DFT results

ordered GaBr0.5Cl0.5 in Amm2 | MS-PBEl (remark: doubtful: it includes the strain energy of another functional's geometry) | enthalpy of mixing ΔH_mix from the Cmcm end members GaCl and GaBr: -0.072 meV atom⁻¹